[DFT (r2SCAN)] amorphous InGaZnO4, O atom (of a hydroxyl; neighbours Ga at 1.87 Å (which has 4 O), In at 2.27 Å (5 O); H at 0.993 Å; 0.99 Å from the defect) at an O vacancy holding two H (charge +2; as one H on metal and a hydroxyl; the missing O was bonded to 3 In and 1 Ga; nearest metals In at 2.1 Å, In at 2.2 Å, Ga at 2.3 Å, In at 2.4 Å and Ga at 3.4 Å) (remark: such values missed their lab check; a learned potential made the glass): ¹⁷O QCC (C_Q) = 5.60 MHz, η (EFG) = 0.77
[DFT (r2SCAN)] amorphous form of Ga2O3, O atom (bonded to 3 Ga at 1.86 to 1.93 Å), pristine, quenched model 1 (remark: such values missed their lab check; a learned potential made the glass): ¹⁷O QCC (C_Q) = 6.11 MHz, η (EFG) = 0.71
[DFT (r2SCAN)] In-Ga-Zn oxide (amorphous, 3:1:2 metal atomic ratio), O atom (bonded to 1 In, 1 Ga and 2 Zn; 2.91 Å from the defect) at an O vacancy holding two H (charge +2; as one H on metal and a hydroxyl; the missing O was bonded to 2 In and 1 Ga; nearest metals Ga at 1.8 Å, In at 2.2 Å, In at 2.4 Å, Ga at 3.4 Å and Zn at 3.5 Å) (remark: such values missed their lab check; a learned potential made the glass): ¹⁷O QCC (C_Q) = -2.88 MHz, η (EFG) = 0.66
[DFT (r2SCAN)] In-Ga-Zn oxide (amorphous, 1:1:4 metal atomic ratio), O atom (bonded to 1 Ga and 3 Zn; 3.96 Å from the defect) at interstitial H (charge -1; as a hydroxyl; nearest metals Zn at 2.4 Å, Zn at 2.5 Å, Ga at 2.5 Å, Ga at 2.8 Å and In at 3.2 Å) (remark: such values missed their lab check; a learned potential made the glass; it may ionize in a larger cell; metals trap two of the electrons, and in HSE06 such forms are almost never as stable as charge +1; includes a lasting rearrangement of the glass): ¹⁷O QCC (C_Q) = -2.02 MHz, η (EFG) = 0.28
[r2SCAN with semicore states] In-Ga-Zn oxide (amorphous, 1:3:2 metal atomic ratio), O atom (bonded to 3 Ga and 1 Zn at 1.94 to 2.07 Å), pristine, quenched model 3 (remark: such values missed their lab check; a learned potential made the glass): ¹⁷O QCC (C_Q) = -1.94 MHz
[DFT (r2SCAN)] amorphous In-Ga-Zn oxide (In:Ga:Zn = 2:2:1), O atom (bonded to 2 In, 1 Ga and 1 Zn; 3.13 Å from the defect) at interstitial H (charge -1; as H on metal; nearest metals Zn at 1.6 Å, In at 1.9 Å, In at 3.0 Å, Zn at 3.3 Å and Zn at 3.3 Å) (remark: such values missed their lab check; a learned potential made the glass; usually not the lowest form at this charge; includes a lasting rearrangement of the glass): ¹⁷O QCC (C_Q) = -2.31 MHz, η (EFG) = 0.85
[LAK on r2SCAN geometries] In-Ga-Zn oxide (amorphous, 4:2:3 metal atomic ratio), O atom (bonded to 4 Zn; 3.96 Å from the defect) at interstitial H (charge +1; as a hydroxyl; nearest metals Zn at 2.2 Å, Zn at 2.6 Å, In at 2.6 Å, In at 2.7 Å and In at 2.8 Å) (remark: such values missed their lab check; a learned potential made the glass): ¹⁷O QCC (C_Q) = -1.79 MHz
[DFT (r2SCAN)] In-Ga-Zn oxide (amorphous, 1:3:6 metal atomic ratio), O atom (bonded to 1 In, 1 Ga and 2 Zn; 2.72 Å from the defect) at an O vacancy (charge 0; the missing O was bonded to 1 In, 1 Ga and 2 Zn; nearest metals Ga at 1.7 Å, Zn at 1.7 Å, Zn at 1.9 Å, In at 2.8 Å and Ga at 3.5 Å) (remark: such values missed their lab check; a learned potential made the glass): ¹⁷O QCC (C_Q) = -2.45 MHz, η (EFG) = 0.34
[HSE06 on r2SCAN geometries] amorphous Ga-Zn-O with Ga:Zn = 5:1, O atom (bonded to 2 Ga and 1 Zn at 1.82 to 2.05 Å) (the lower in coupling of 2 such), pristine, quenched model 2 (remark: such values missed their lab check; a learned potential made the glass): ¹⁷O QCC (C_Q) = 5.71 MHz
[LAK on r2SCAN geometries] amorphous In-Ga-Zn oxide (In:Ga:Zn = 1:2:1), O atom (bonded to 2 Ga and 1 Zn; 2.61 Å from the defect) at interstitial H (charge -1; as a hydroxyl; nearest metals Zn at 2.3 Å, Ga at 2.4 Å, Zn at 2.9 Å, In at 2.9 Å and Ga at 3.0 Å) (remark: such values missed their lab check; a learned potential made the glass; metals trap two of the electrons, and in HSE06 such forms are almost never as stable as charge +1; includes a lasting rearrangement of the glass): ¹⁷O QCC (C_Q) = 4.74 MHz
[HSE06 on r2SCAN geometries] amorphous In-Ga-Zn oxide (In:Ga:Zn = 2:1:2), O atom (bonded to 4 In at 2.09 to 2.63 Å), defect-free, quenched sample 3 (remark: such values missed their lab check; a learned potential made the glass): ¹⁷O QCC (C_Q) = -2.27 MHz
[HSE06 on r2SCAN geometries] In-Ga-Zn oxide (amorphous, 3:1:1 metal atomic ratio), O atom (bonded to 4 In at 2.09 to 2.36 Å), pristine, quenched model 4 (remark: such values missed their lab check; a learned potential made the glass): ¹⁷O QCC (C_Q) = 2.95 MHz
[HSE06 on r2SCAN geometries] amorphous In-Ga-O with In:Ga = 2:1, O atom (bonded to 2 In and 1 Ga; 3.64 Å from the defect) at an O vacancy holding two H (charge +2; as one H on metal and a hydroxyl; the missing O was bonded to 3 In and 1 Ga; nearest metals In at 2.1 Å, Ga at 2.1 Å, In at 2.4 Å, In at 2.6 Å and In at 3.3 Å) (remark: such values missed their lab check; a learned potential made the glass): ¹⁷O QCC (C_Q) = 5.39 MHz
[LAK on r2SCAN geometries] amorphous In-Zn-O with In:Zn = 1:1, O atom (bonded to 2 In and 2 Zn; 2.90 Å from the defect) (the lower in coupling of 2 such) at an O vacancy holding two H (charge 0; as two H on metals; the missing O was bonded to 4 In; nearest metals In at 2.1 Å, In at 2.1 Å, In at 2.3 Å, In at 2.5 Å and In at 3.5 Å) (remark: such values missed their lab check; a learned potential made the glass; includes a lasting rearrangement of the glass): ¹⁷O QCC (C_Q) = -1.61 MHz
[HSE06 on r2SCAN geometries] amorphous In-Zn-O with In:Zn = 1:2, O atom (bonded to 1 In and 3 Zn; 3.19 Å from the defect) at interstitial H (charge -1; as a hydroxyl; nearest metals In at 2.6 Å, Zn at 2.7 Å, In at 2.8 Å, Zn at 2.8 Å and Zn at 2.9 Å) (remark: such values missed their lab check; a learned potential made the glass; metals trap two of the electrons, and in HSE06 such forms are almost never as stable as charge +1; includes a lasting rearrangement of the glass): ¹⁷O QCC (C_Q) = -2.46 MHz
[LAK on r2SCAN geometries] In-Ga-Zn oxide (amorphous, 2:1:1 metal atomic ratio), O atom (bonded to 3 In and 1 Zn; 3.48 Å from the defect) at an O vacancy holding one H (charge -1; as H on metal; the missing O was bonded to 2 In and 1 Ga; nearest metals Ga at 1.5 Å, In at 1.7 Å, In at 2.3 Å, Ga at 3.8 Å and In at 3.9 Å) (remark: such values missed their lab check; a learned potential made the glass; metals trap two of the electrons, and in HSE06 such forms are almost never as stable as charge +1): ¹⁷O QCC (C_Q) = -1.91 MHz
[HSE06 on r2SCAN geometries] amorphous In-Ga-O with In:Ga = 1:1, O atom (bonded to 1 In and 2 Ga; 3.15 Å from the defect) at interstitial H (charge +1; as a hydroxyl; nearest metals Ga at 2.4 Å, In at 2.7 Å, In at 2.8 Å, Ga at 3.1 Å and Ga at 3.3 Å) (remark: such values missed their lab check; a learned potential made the glass): ¹⁷O QCC (C_Q) = 5.76 MHz
[LAK on r2SCAN geometries] In-Ga-Zn oxide (amorphous, 5:1:3 metal atomic ratio), O atom (bonded to 3 In and 1 Zn; 2.57 Å from the defect) at an O vacancy holding one H (charge +1; as H on metal; the missing O was bonded to 3 In and 1 Zn; nearest metals Zn at 1.6 Å, In at 2.1 Å, In at 2.6 Å, Zn at 3.0 Å and In at 3.0 Å) (remark: such values missed their lab check; a learned potential made the glass): ¹⁷O QCC (C_Q) = 2.16 MHz
[DFT (r2SCAN)] amorphous In-Ga-O with In:Ga = 1:5, O atom (bonded to 3 Ga; 3.17 Å from the defect) at interstitial H (charge +1; as a hydroxyl; nearest metals In at 2.4 Å, Ga at 2.5 Å, In at 2.6 Å, Ga at 3.0 Å and Ga at 3.4 Å) (remark: such values missed their lab check; a learned potential made the glass): ¹⁷O QCC (C_Q) = 6.12 MHz, η (EFG) = 0.13
[HSE06 on r2SCAN geometries] amorphous In-Ga-Zn oxide (In:Ga:Zn = 1:1:2), O atom (bonded to 2 In and 1 Ga; 2.78 Å from the defect) at interstitial H (charge -1; as a hydroxyl; nearest metals Zn at 2.3 Å, Zn at 2.4 Å, In at 2.5 Å, Ga at 2.6 Å and Ga at 2.8 Å) (remark: such values missed their lab check; a learned potential made the glass; it may ionize in a larger cell; metals trap two of the electrons, and in HSE06 such forms are almost never as stable as charge +1): ¹⁷O QCC (C_Q) = 5.05 MHz
[HSE06 on r2SCAN geometries] amorphous Ga-Zn-O with Ga:Zn = 1:1, O atom (bonded to 2 Ga and 1 Zn at 1.83 to 1.99 Å), pristine, quenched model 2 (remark: such values missed their lab check; a learned potential made the glass): ¹⁷O QCC (C_Q) = -4.88 MHz
[DFT (r2SCAN)] amorphous In-Ga-O with In:Ga = 3:1, O atom (bonded to 1 In and 2 Ga at 1.93 to 2.13 Å), pristine, quenched model 1 (remark: such values missed their lab check; a learned potential made the glass): ¹⁷O QCC (C_Q) = 5.32 MHz, η (EFG) = 0.61